Simulation summary

DFT (PBEsol) gives hydrogen interstitial at an edge dislocation with Burgers vector b = 1/2⟨110⟩ in palladium (No. 225) (Burgers vector b = 1/2⟨110⟩, ξ = ⟨112⟩, glide on (111), linear defect density of 1 per 9.5 Å) a H nearest-neighbour distance in bulk of 1.96 Å and a Löwdin atomic charge on H (bulk) of -0.11 e. r2SCAN+rVV10 predicts that the reaction Al-O + CH3OH → Al-OCH3 + H-O of one molecule with one Al-O bond in Al2O3 with an amorphous structure (at one 1.72 Å bond picked for a low product, with the attacked Al bonded to 4 O, and the leaving O to 3 Al at angles of 127° and 148° to the bond, in the product) (remark: a learned potential made the glass; other bonds change too; the molecule falls apart with no barrier; the attacked bond doesn't fully break) has a distance of the departing oxygen atom from the attacked aluminum atom of 1.78 Å, an Al–O_mol distance at the attacked Al of 1.85 Å, a distance d(O–H) between the molecule's O and the H being transferred of 3.05 Å and an O···H distance (leaving atom to transferred atom) of 0.97 Å. r2SCAN+rVV10 predicts that polar orthorhombic (Pca21) HfO2 with Ba on 3.12% of the cation sites and compensating vacancies on 1.56% of the O sites ((111) film at +3% biaxial strain, one quasi-random Hf31BaO63 cell, uniform polarization reversal with the polar and spacer layers swapping roles) (remark: not checked against measurements) has a polarization reversal barrier of 48.7 meV per formula unit, a ΔE between final and initial polarization states, E_final − E_initial, with dopants kept on their original sites of 12.9 meV per formula unit, a Ps = ΔP/2 along the c axis of 40.9 μC/cm2 and a Ps (⊥ film plane) of 23.0 μC/cm2. r2SCAN+rVV10 gives PCl3 adsorbed on bare anatase TiO2(101) (coverage 0.86 per nm², reacted: split into PCl2 (on O and Ti) and Cl (on Ti), 1 P-Cl bond opened) (remark: not checked against measurements; other products may be lower) an energy of reactive adsorption from the gas phase, negative for exothermic adsorption of -1.89 eV. rev-vdW-DF2//r2SCAN+rVV10 predicts that the reaction [C2H3O2]* + RuCpEt(CO)2 → [C2H3O2]Ru(C5H5)Et(CO)* + CO (RuCpEt(CO)2 = dicarbonyl(cyclopentadienyl)(ethyl)ruthenium) at a full inhibitor layer of acetic acid (bound by AcOH → C2H3O2* + ½ H2; 7.6 per nm²) on bare Ru(0001) (1.57 nm² cell) (remark: not checked against measurements) has a reaction energy with the products still adsorbed, referenced to the separated reactants of 2.15 eV and a ΔE_rxn (separated reactants → separated products) of 2.26 eV. DFT (r2SCAN) gives an O atom (bonded to 3 In and 1 Ga; 3.84 Å from the defect) at interstitial H (charge -1; as H on metal; nearest metals Ga at 1.6 Å, Ga at 2.1 Å, Ga at 3.1 Å, In at 3.2 Å and In at 3.2 Å) in amorphous In-Ga-Zn oxide (In:Ga:Zn = 3:1:1) (remark: such values missed their lab check; a learned potential made the glass; usually not the lowest form at this charge) an electric quadrupole coupling constant C_Q of the O-17 nucleus of -3.08 MHz and a quadrupolar asymmetry parameter ηQ of 0.72. transition-state theory on optB88-vdW//r2SCAN+rVV10 (no better than guessing on published processes) gives the initial uptake of RuO4 after the inhibitor bis(dimethylamino)dimethylsilane (100 Pa; a full layer wherever it stays) on bare TiN(100) compared with a-Si3N4 terminated by 4.3 NH2 and 4.3 NH groups per nm² (p_precursor = 10 Pa) (remark: r2SCAN+rVV10 missed its lab check on sticking probabilities; first steps on ideal surfaces, not a film's selectivity; one patch of a glass that a learned potential made; the limits are for a further step that takes 1 s or no time; the slab has a lower form; this approach missed its lab check on selectivity; uptake on TiN(100) may be too high) a lower bound on log₁₀(r_TiN(100)/r_Si3N4) at 350 °C of 6.7 and a log10(r_TiN(100)/r_Si3N4) upper bound (350 °C) of 8.4. hybrid DFT (HSE06) predicts that N_O in amorphous In-Ga oxide (In:Ga = 2:1) (O site, d(Ga–O) = 1.86, 1.94 Å and d(In–O) = 2.26 Å in the defect-free cell) (remark: a learned potential made the glass; not checked against measurements, and a related check on crystals missed; one site in one model) has a ΔE for filling V_O with ½N2 (q = 0 → -1, EF = E_CBM, negative if favorable) of -0.39 eV and a ΔE for filling V_O with ½N2 (q = +2 → -1, EF = E_CBM, negative if favorable) of 1.22 eV. r2SCAN+rVV10 predicts that Al(CH3)2Cl/TiN(100) (clean surface) (molecular adsorbate, areal density 0.86 nm⁻²) has a shortest adsorbate–surface C–Ti distance of 2.65 Å, a shortest adsorbate–surface Cl–Ti distance of 2.63 Å, a shortest adsorbate–surface Al–N distance of 1.92 Å, a largest change in Al-Cl bond length on adsorption of 0.117 Å and a largest change in Al-C bond length on adsorption of 0.057 Å. RPBE//rev-vdW-DF2 predicts that the dissociation of Al(CH3CH(CH2)CH3)F2* into Al(CH3CH(CH2)CH3)F* and F* on Al-terminated Al3Ti(110) has a barrier height from the adsorbed reactant to the transition state of 0.53 eV and a TS energy vs. gas-phase reactant of -0.53 eV. ωB97M-V//r2SCAN+rVV10 predicts that the reaction Mg* + N2H4(g) → Mg(N2H4)* at a top Mg atom (originally bonded to 5 Cl) on MgCl2(10-14) (1.56 nm² supercell) (remark: not checked against measurements) has a ΔE of ligand uptake of -1.18 eV. r2SCAN with HSE06 band edges predicts that an Au atom occupying a Mg lattice site (Au_Mg) in rock salt magnesia (optimal growth conditions for doping, Au at 0 eV and Mg at -4.85 eV on a chemical-potential scale where the pure elements are 0) (remark: an unsure finite-size correction; not checked against measurements) has a formation energy (charge +3, Fermi level at VBM) of -1.31 eV and a formation energy (charge -3, Fermi level at VBM) of 20.61 eV. RPBE-D3//r2SCAN+rVV10 gives SOCl2 adsorbed on α-cristobalite SiO2(101) with 2.4 OSiMe3 and 2.4 OH per nm² (coverage 0.61 per nm², reacted: CH3SOCl2 (with CH3 from the surface, on Si)) (remark: not checked against measurements; one of several forms of this termination; other products may be lower) an energy of reactive adsorption from the gas phase, negative for exothermic adsorption of -0.49 eV. r2SCAN-D4//ωB97X-D3(BJ) gives the gas-phase DEA channel Ta(CF3)Cl4 + e⁻ → TaCl4⁻ + CF3 (remark: not checked against measurements; a ground state's spin is unsure) a thermochemical threshold at 0 K of 0.41 eV. hybrid DFT (HSE06) gives an oxygen divacancy (Vac_O–Vac_O) in o-hafnium dioxide (No. 29) (charge +1, spin 1/2, on the O site with 3 Hf at a mean 2.10 Å and the O site with 4 Hf at a mean 2.18 Å, about C1 symmetry, nucleus: Hf with 6 O at 2.04 to 2.22 Å, 6.5 Å from the atom with the most spin) (remark: hardly checked against measurements for such a metal; the electron may be partly the host's own; the orbital term is left out, and may be large; the isotropic part lacks core polarization) an isotropic hyperfine coupling constant of ¹⁷⁷Hf of 48.6 MHz and a ¹⁷⁷Hf anisotropic hyperfine parameter b (A∥ = a + 2b) of 5.38 MHz. B2GP-PLYP-D3(BJ)//ωB97X-D3(BJ) predicts that the Ni + F dissociation channel of the isolated NiF molecule (remark: not checked against measurements) has a bond strength (BDE, 0 K) of 4.33 eV.